First-principles data

| Crystal | Space group | Theory | Result |
|---|---|---|---|
| tetragonal In3Pd4Y | P4/mmm | r2SCAN meta-GGA | 5p orbital population per In atom (occupied states) 2.1; band center ε_5p − EF of occupied In states -3.34 eV |
| orthorhombic Al5Co6Sc | Cmmm | r2SCAN meta-GGA | 3d orbital population per Sc atom (occupied states) 2.1; band center ε_3d − EF of occupied Sc states -2.61 eV; 3d orbital population per Co atom (occupied states) 8.0; band center ε_3d − EF of occupied Co states -1.97 eV; 3p orbital population per Al atom (occupied states) 2.4; band center ε_3p − EF of occupied Al states -4.06 eV |
| cubic YbRbF3 | Pm-3m | r2SCAN meta-GGA | 4p orbital population per Rb atom (occupied states) 5.9; band center ε_4p − EF of occupied Rb states -14.63 eV; 5d orbital population per Yb atom (occupied states) 0.7; band center ε_5d − EF of occupied Yb states -8.61 eV; 4f orbital population per Yb atom (occupied states) 13.8; band center ε_4f − EF of occupied Yb states -0.19 eV |
| AgPdBr5 | C2/c | r2SCAN+rVV10 | 4d orbital population per Ag atom (occupied states) 9.7; band center ε_4d − EF of occupied Ag states -3.43 eV; 4d orbital population per Pd atom (occupied states) 8.7; band center ε_4d − EF of occupied Pd states -3.29 eV; 4p orbital population per Br atom (occupied states) 5.3; band center ε_4p − EF of occupied Br states -2.48 eV |
| hexagonal GaInZr4C2 | P-6m2 | r2SCAN meta-GGA | 4d orbital population per Zr atom (occupied states) 2.9; band center ε_4d − EF of occupied Zr states -2.34 eV; 5s orbital population per In atom (occupied states) 1.2; band center ε_5s − EF of occupied In states -5.14 eV; 5p orbital population per In atom (occupied states) 2.2; band center ε_5p − EF of occupied In states -2.16 eV |
| Sc3PdAu2In3 | P-62m | r2SCAN meta-GGA | 5s orbital population per In atom (occupied states) 1.2; band center ε_5s − EF of occupied In states -6.13 eV; 5p orbital population per In atom (occupied states) 2.5; band center ε_5p − EF of occupied In states -2.81 eV |
| cubic ULi3N3 | Pm-3m | r2SCAN meta-GGA | 6d orbital population per U atom (occupied states) 2.2; occupied U 6d band center relative to the valence band maximum -3.56 eV; 5f orbital population per U atom (occupied states) 2.7; occupied U 5f band center relative to the valence band maximum -1.76 eV; 2p orbital population per N atom (occupied states) 4.0; occupied N 2p band center relative to the valence band maximum -2.36 eV |
| monoclinic PtCa3Ge3 | C2/m | r2SCAN meta-GGA | 5d orbital population per Pt atom (occupied states) 9.1; band center ε_5d − EF of occupied Pt states -3.46 eV; 4s orbital population per Ge atom (occupied states) 1.6; band center ε_4s − EF of occupied Ge states -8.50 eV; 4p orbital population per Ge atom (occupied states) 3.5; band center ε_4p − EF of occupied Ge states -2.48 eV |
| orthorhombic In7Cu5Sc | Imm2 | r2SCAN meta-GGA | 3d orbital population per Sc atom (occupied states) 2.0; band center ε_3d − EF of occupied Sc states -1.69 eV; 3d orbital population per Cu atom (occupied states) 9.7; band center ε_3d − EF of occupied Cu states -3.54 eV; 5s orbital population per In atom (occupied states) 1.1; band center ε_5s − EF of occupied In states -6.12 eV |
| monoclinic Li2CuCoP2O8 | P21/m | r2SCAN+U | 3d orbital population per Cu atom (occupied states) 9.2; occupied Cu 3d band center relative to the valence band maximum -2.30 eV; 3d orbital population per Co atom (occupied states) 7.2; occupied Co 3d band center relative to the valence band maximum -2.79 eV; 3p orbital population per P atom (occupied states) 1.1; occupied P 3p band center relative to the valence band maximum -6.40 eV |
| tetragonal Al2PtPd2IrTi2 | P-4m2 | r2SCAN meta-GGA | 3d orbital population per Ti atom (occupied states) 2.8; band center ε_3d − EF of occupied Ti states -2.87 eV; 5d orbital population per Ir atom (occupied states) 8.1; band center ε_5d − EF of occupied Ir states -3.56 eV; 4d orbital population per Pd atom (occupied states) 9.3; band center ε_4d − EF of occupied Pd states -4.04 eV |
| Ba2MgBiSb | Cmc21 | r2SCAN+rVV10 | 5s orbital population per Sb atom (occupied states) 1.8; occupied Sb 5s band center relative to the valence band maximum -8.13 eV; 5p orbital population per Sb atom (occupied states) 4.9; occupied Sb 5p band center relative to the valence band maximum -1.25 eV |
| tetragonal TlPd2Li | I4/mmm | r2SCAN meta-GGA | 4d orbital population per Pd atom (occupied states) 9.4; band center ε_4d − EF of occupied Pd states -2.73 eV; 6s orbital population per Tl atom (occupied states) 1.4; band center ε_6s − EF of occupied Tl states -7.19 eV; 6p orbital population per Tl atom (occupied states) 2.1; band center ε_6p − EF of occupied Tl states -2.99 eV |
| trigonal Ga2Mo3VC2 | P3m1 | r2SCAN meta-GGA | 3d orbital population per V atom (occupied states) 3.9; band center ε_3d − EF of occupied V states -2.71 eV; 4d orbital population per Mo atom (occupied states) 5.2; band center ε_4d − EF of occupied Mo states -3.56 eV; 4s orbital population per Ga atom (occupied states) 1.1; band center ε_4s − EF of occupied Ga states -6.89 eV |
| hexagonal AlInTa4C2 | P-6m2 | r2SCAN meta-GGA | 3p orbital population per Al atom (occupied states) 2.2; band center ε_3p − EF of occupied Al states -3.52 eV; 2p orbital population per C atom (occupied states) 3.2; band center ε_2p − EF of occupied C states -5.38 eV |
| tetragonal NpCdLi2F8 | I-4 | r2SCAN+U | 2p orbital population per F atom (occupied states) 5.6; occupied F 2p band center relative to the valence band maximum -3.30 eV |